1. ordered Hf<sub>0.5</sub>Zr<sub>0.5</sub>O<sub>2</sub> in Pc, La<sub>Zr</sub>-Y<sub>Zr</sub> associate, polar orthorhombic phase, Hf and Zr in alternate (001) planes, charge -1, spin 1/2, about C1 symmetry, nucleus: La with 8 O at 2.29 to 2.94 Å, part of the defect, 2.29 Å from the atom with the most spin: DFT-HSE06 (remark: this charge is never the stable one) local spin population from Voronoi analysis 0.034 electrons, spin-up minus spin-down s occupation in the atom's PAW sphere 0.004 electrons, p-orbital spin population in the atom's PAW sphere 0.021 electrons, d contribution to the site's PAW-sphere spin magnetisation 0.007 electrons, atomic f spin population ρ<sub>f</sub> (PAW sphere) 0.005 electrons
2. HfO<sub>2</sub> in Pca2<sub>1</sub>, La<sub>Hf</sub>-Ta<sub>Hf</sub> associate, charge +1, spin 1/2, about C1 symmetry, nucleus: Hf with 7 O at 2.00 to 2.32 Å, 2.08 Å from the atom with the most spin: DFT-HSE06 (remark: a lower, rearranged state exists; the electron may be partly the host's own) local spin population from Voronoi analysis -0.011 electrons, spin-up minus spin-down s occupation in the atom's PAW sphere -0.001 electrons, p-orbital spin population in the atom's PAW sphere -0.001 electrons, d contribution to the site's PAW-sphere spin magnetisation -0.011 electrons
3. monoclinic ZrO<sub>2</sub>, Cl<sub>O</sub>-V<sub>O</sub> associate, charge +2, spin 1/2, on the O site with 3 Zr at a mean 2.09 Å and the O site with 3 Zr at a mean 2.09 Å, about C1 symmetry, nucleus: Zr with 5 O at 2.02 to 2.14 Å and 1 Cl at 2.43 Å, 3.61 Å from the atom with the most spin: PBEsol on HSE06 geometries local spin population from Voronoi analysis 0.145 electrons
4. rutile SnO<sub>2</sub>, Pd<sub>Sn</sub> center, charge -1, spin 1/2, about C2h symmetry, nucleus: Sn with 6 O at 2.05 to 2.09 Å, 3.68 Å from the atom with the most spin, mean of 2 alike: PBEsol on HSE06 geometries local spin population from Voronoi analysis 0.002 electrons
5. Si, Pt<sub>Si</sub>-Te<sub>Si</sub> associate, charge +1, spin 1/2, about Cs symmetry, nucleus: Si with 4 Si at 2.35 to 2.37 Å, 5.97 Å from the atom with the most spin, mean of 2 alike: PBEsol on HSE06 geometries local spin population from Voronoi analysis 0.018 electrons
6. 3C-SiC in F-43m, Sc on Si's site, 3C polytype, charge 0, spin 1/2, about C3v symmetry, nucleus: Si with 4 C at 1.88 to 1.89 Å, 3.3 Å from the atom with the most spin, mean of 3 alike: DD-PBE0 on HSE06 geometries local spin population from Voronoi analysis -0.001 electrons
7. GaAs, Co<sub>Ga</sub> center, charge -1, spin 3/2, about Td symmetry, nucleus: Ga with 4 As at 2.45 to 2.46 Å, 6.92 Å from the atom with the most spin, mean of 12 alike: PBEsol on HSE06 geometries local spin population from Voronoi analysis 0.001 electrons
8. hexagonal La2O3 in P-3m1, F on O's site next to a vacancy of La, charge -3, spin 1/2, on the O site with 4 La at a mean 2.39 Å, about Cs symmetry, nucleus: La with 7 O at 2.32 to 2.72 Å, 6.75 Å from the atom with the most spin: DD-PBE0 on HSE06 geometries local spin population from Voronoi analysis 0.005 electrons
9. cubic Y<sub>2</sub>O<sub>3</sub>, F<sub>O</sub>-N<sub>O</sub> associate, charge -1, spin 1/2, about C1 symmetry, nucleus: Y with 6 O at 2.24 to 2.38 Å, 3.82 Å from the atom with the most spin: DFT-HSE06 (remark: this charge is never the stable one) local spin population from Voronoi analysis 0.141 electrons, spin-up minus spin-down s occupation in the atom's PAW sphere 0.006 electrons, p-orbital spin population in the atom's PAW sphere 0.021 electrons, d contribution to the site's PAW-sphere spin magnetisation 0.063 electrons, atomic f spin population ρ<sub>f</sub> (PAW sphere) 0.004 electrons
10. α-Al2O3 in R-3c, Y on Al's site next to Y on Al's site, charge +2, spin 1, about C1 symmetry, nucleus: Y with 9 O at 2.04 to 2.91 Å, part of the defect, 6.14 Å from the atom with the most spin: DD-PBE0 on HSE06 geometries local spin population from Voronoi analysis -0.005 electrons
11. GaN, Ca<sub>Ga</sub>-Mn<sub>Ga</sub> associate, charge 0, spin 3/2, about Cs symmetry, nucleus: Ga with 4 N at 1.92 to 1.97 Å, 3.23 Å from the atom with the most spin, mean of 2 alike: DFT-HSE06 local spin population from Voronoi analysis 0.012 electrons, spin-up minus spin-down s occupation in the atom's PAW sphere 0.005 electrons, p-orbital spin population in the atom's PAW sphere 0.009 electrons
12. zinc-blende GaP in F-43m, Mg on Ga's site next to Mg on Ga's site, charge -1, spin 1/2, about C2v symmetry, nucleus: P with 4 Ga at 2.35 to 2.37 Å, 3.76 Å from the atom with the most spin, mean of 4 alike: PBEsol on HSE06 geometries (remark: probably depends on the cell's size) local spin population from Voronoi analysis 0.020 electrons